PBE0-D3(BJ) gives the gas-phase reaction Ti(NMe2)3(NiPr2) → TiH(NMe2)3 + iPrN=CMe2 (remark: not checked against measurements) a reaction enthalpy at 298 K of 170.7 kJ mol⁻¹ and an entropy of reaction at 298 K and 1 bar of 205 J/(mol K).

transition-state theory on rev-vdW-DF2//r2SCAN+rVV10 gives the reaction O-H* + RuCpEt(CO)2 → O-Ru(C5H5)(CO)2* + C2H6 (RuCpEt(CO)2 = dicarbonyl(cyclopentadienyl)(ethyl)ruthenium) on methylated amorphous SiO2 with 2.8 Si-CH3/nm² and 1.4 OH/nm² (model of SiOCH) (1.45 nm² surface unit cell, gas-phase pressure of 10 Pa) (remark: this method missed its lab check on sticking probabilities; a lower path may exist; one patch of a glass that a learned potential made; the slab may have a lower form; with estimated vibrations) a log10 of the net turnover frequency in s⁻¹ at 150 °C, neglecting competing reactions of -11.4, a log10 of the net turnover frequency in s⁻¹ at 250 °C, neglecting competing reactions of -9.5, a log10 of the net turnover frequency in s⁻¹ at 350 °C, neglecting competing reactions of -8.1 and a log10 of the net turnover frequency in s⁻¹ at 450 °C, neglecting competing reactions of -7.2.

LDA on r2SCAN+rVV10 geometries predicts that a (001)-oriented SrRuO3/P4mm-PbTiO3/SrRuO3 heterostructure with SrO-terminated electrodes under short-circuit boundary conditions (17 cation planes thick, ending in TiO2, cubic perovskite SrRuO3 strained to fit the film, abrupt single-domain model, with Sn in place of all the outermost cations at its top interface, polarized toward the top interface) (remark: not checked against measurements; sensitive to spin; a band edge is near the Fermi level in r2SCAN+rVV10, so carriers may spill into the film) has an out-of-plane electric field Ez inside the film (negative if antiparallel to P) of -3.6 MV/cm.

rev-vdW-DF2//r2SCAN+rVV10 gives tetrakis(dimethylamido)hafnium adsorbed on amorphous Si2N2O surface terminated with 1.7 NH2, 3.4 OH and 3.4 NH groups per nm² (supercell area of 1.18 nm²) (remark: not checked against measurements; crowded by its periodic images; one patch of a glass that a learned potential made; the adsorbed molecule has a nearly broken bond; the slab has a lower form) a molecular E_ads, negative for exothermic adsorption of -1.11 eV.